Simulation summary

LN-type zinc metastannate by r2SCAN meta-GGA → formation energy -1.74 eV/atom
rhodium vanadate (space group P2_1) by r2SCAN+U → magnetic moment 0.00 μB/atom